DFT results

Formula; Space group; Theory; Remark; Bulk modulus [GPa]; expt.
NbBC; P-6m2; DFT-PBEsol; -; 301; -
Al4GaNP4; Imm2; GFN1-xTB (tight binding); -; 71; -
CsKAc2Cl8; Imma; PET-MAD-S 1.6 (machine-learned potential); -; 26; -
La3Al2Ge4; C2/m; PET-OMAD-S (machine-learned potential); -; 70; -
TiIrGa5; P4/mmm; DFT-PBEsol; -; 123; -
Sc10Ga3As3; P-62m; PET-OMAD-S (machine-learned potential); -; 80; -
CaPdF5; C2/c; DFT-PBEsol; -; 76; -
RuCuAl2; Fm-3m; MACE-MPA-0 (machine-learned potential); -; 187; -
NbAuAl; P63/mmc; MACE-MPA-0 (machine-learned potential); -; 149; -
InSbSnS; R3m; PET-MAD-S 1.6 (machine-learned potential); -; 33; -
Ga2PSb; Pmc21; DFT-r2SCAN; -; 68; -
Fe7Ni2; P-3m1; PET-OMat-S (machine-learned potential); -; 159; -
InAlTe3; Cmc21; rVV10; -; 28; -
Sc3Hf3Ti2N8; R-3m; SevenNet-0 (machine-learned potential); -; 253; -
Sr3Pt; P6322; DFT-PBEsol; -; 22; -
La2Zn3Ga2; C2/m; DFT-PBEsol; -; 66; -
magnesium metasilicate (MgSiO3); Cm; DFT-PBEsol; -; 83; MgSiO3 (perovskite, Pnma): bulk modulus 245 GPa (single crystal, 295 K, aggregate value from single-crystal moduli, Brillouin scattering)
Cd3ZnS3Te; Cm; PET-MAD-S 1.6 (machine-learned potential); -; 54; -
HfTiSnS6; R3; rVV10; -; 37; -
RbMnCl3; P4/mbm; PET-OMat-S (machine-learned potential); not the ground state; 32; -
La8Pt2Se2TeS3; C2/m; PET-MAD-S 1.6 (machine-learned potential); -; 69; -
Sc4AsTe3Se; Cm; DFT-PBEsol; -; 57; -
Nb6WPd; I4/mmm; MACE-MPA-0 (machine-learned potential); -; 210; -
CsLu2Br7; Cmmm; DFT-r2SCAN; -; 31; -
BaSrCrNbO6; F-43m; MACE-MPA-0 (machine-learned potential); not the ground state; 158; -
MoFe2Co2; P-1; DFT-r2SCAN; -; 199; -
ScNiCu; Cmcm; PET-OMat-S (machine-learned potential); -; 113; -
Y2Ga2Se; R-3m; DFT-PBEsol; -; 80; -
Pt2Cu5; C2/c; DFT-PBEsol; -; 199; -
chalcopyrite CdSnSb2; -; DFT-PBEsol; -; 43; -
Hf2MoRu; P4/mmm; PET-OMat-S (machine-learned potential); -; 176; -
Au2SiTe4; I-42m; PET-OMat-S (machine-learned potential); -; 27; -